First-principles data

Fe3CoPtNi (space group No. 99)
functional: LDA
magnetic moment per atom: 1.8 μB per atom

Fe5Pd2PtNi2 (space group No. 99), using the Fe5Co2PtNi2 cell parameters
functional: LDA
magnetic moment per atom: 1.6 μB per atom

MoCo2Al (space group No. 225), uniaxially strained by -3% along [001]
functional: PBE
magnetic moment per atom: 0.6 μB per atom

Mn4NiZn5 (space group Cmmm)
functional: PBEsol
magnetic moment per atom: 1.1 μB per atom

Sr2RuSnO6 (space group No. 87)
functional: optB88-vdW
magnetic moment per atom: 0.2 μB per atom

FeNiB (space group No. 69)
functional: PBE
magnetic moment per atom: 0.6 μB per atom

V2Se3Te, sheet, -1.2% biaxial strain in its plane
functional: PBEsol
magnetic moment per atom: 0.3 μB per atom

B2 CoFe (space group Pm-3m)
functional: LAK
magnetic moment per atom: 2.4 μB per atom
expt.: saturation moment per atom = 2.35 μB (CuZn type, 0 K, ordered state)

Fe4Pt5Ni7 (space group No. 115), applied [100]–[001] shear of +4.5%
functional: PBEsol
magnetic moment per atom: 1.2 μB per atom

Ba2MnFeO6 (space group P4/mmm), +3% biaxial strain in the (001) plane
functional: r2SCAN
magnetic moment per atom: 0.7 μB per atom

Co5Ni3SiGe3 (space group No. 156)
functional: PBE
magnetic moment per atom: 0.1 μB per atom

NbNi3 (space group No. 221)
functional: RPBE
magnetic moment per atom: 0.2 μB per atom